We ran PBE+D3(BJ) on KAgN2O4 [Cm] and found that its formation energy is -0.67 eV/atom.
We ran PBE+D3(BJ) on MoVS4 [#187] and found that its density is 4.522 g/cm³, its mean distance to the nearest neighbour is 2.369 Å, its lattice constant a is 3.143 Å, its lattice constant c is 11.81 Å and its mean distance from the Mo site to its 6 nearest neighbours is 2.396 Å.
We ran r2SCAN on HfMoO4F2 [#47] and found that its density of states within about 0.2 eV of the Fermi level is 0.200 states/eV per atom.
We ran LDA (VWN) on TiCrC2 [#166] (+1.5% biaxial strain in the (11-20) plane) and found that its density of states within about 0.2 eV of the Fermi level is 0.480 states/eV per atom and its mean Fermi velocity is 2.841 10⁵ m/s.